First-principles data

[RPBE] Ru substituting for Si at the Σ11 (113)[1-10] symmetric tilt grain boundary in fluorite CoSi2, 1.07 solute atoms per nm² (remark: not checked against measurements): segregation energy from the same sort of site in bulk CoSi2 (negative if bound) (most stable site) = -1.00 eV